cubic Au$_3$Sr$_2$Ba$_2$ in #199 / r2SCAN meta-GGA / interband part of Im ε(ω) at a photon energy of 3 eV: 1.4 / interband part of Im ε(ω) at a photon energy of 5 eV: 6.3
tetragonal InMg$_2$AgS$_4$ in #121 / r2SCAN meta-GGA / elastic stiffness C11: 73.6 GPa / elastic stiffness C12: 53.2 GPa / elastic stiffness C13: 52.3 GPa / elastic stiffness C33: 69.8 GPa / elastic stiffness C44: 26.1 GPa / elastic stiffness C66: 27.0 GPa
cubic PtMgLa$_4$ in #216 / r2SCAN meta-GGA / ΔH$_f$: -0.52 eV per atom
HSeF in P1 / r2SCAN+rVV10 / average QTAIM atomic volume of H: 0.9 Å3 / average QTAIM atomic volume of Se: 27.5 Å3 / average QTAIM atomic volume of F: 17.1 Å3
cubic AlZnRhZr in #216 / r2SCAN meta-GGA / average Bader charge of Zr: 1.48 e / average Bader charge of Rh: -2.15 e / average Bader charge of Zn: -0.49 e / average Bader charge of Al: 1.16 e
monoclinic UGa$_2$TlBr$_8$ in #10 / r2SCAN+rVV10 shifted to the HSE06 gap / refractive index in the long-wavelength limit: 2.47 / high-frequency dielectric constant: 6.12 / refractive index at 589 nm: 2.00 / long-wavelength birefringence: 0.192 / birefringence Δn at 589 nm: 0.526 / photon energy at which the direct absorption coefficient reaches 1 μm⁻¹: 0.85 eV
rhombohedral Zn$_7$Mg$_2$Sr$_3$ in #166 / r2SCAN meta-GGA / electronic density of states at the Fermi level N(E$_F$): 0.44 per eV per atom
ScNi5In7 in Imm2 / r2SCAN meta-GGA / ρλ along the worst axis: 26.8 ×10⁻¹⁶ Ω m²
monoclinic AlSe (aluminium monoselenide) in #12 / HSE06 hybrid DFT / calculated smallest valence-to-conduction band separation at the same k-point: 2.84 eV / calculated band gap with SOC: 1.97 eV
tetragonal Zn$_5$Cu$_4$Ta in #123 / r2SCAN meta-GGA / electronic density of states at the Fermi level N(E$_F$): 0.26 per eV per atom
orthorhombic Sc$_2$SrS$_4$ in #63 / r2SCAN meta-GGA / minimum Sc–S interatomic distance: 2.51 Å / minimum Sr–S interatomic distance: 2.90 Å
K4P4O12·2H2O in P-1 / r2SCAN meta-GGA / density of states effective mass for electrons: 0.55 mₑ / 300 K effective density of conduction-band states N$_C$: 1e+19 cm⁻³ / energy difference between the first and second conduction bands: 1.01 eV / valence-band density-of-states effective mass: 16 mₑ / effective density of states at the valence band edge at 300 K: 1.5e+21 cm⁻³ / energy offset between the first and second valence bands: 0.00 eV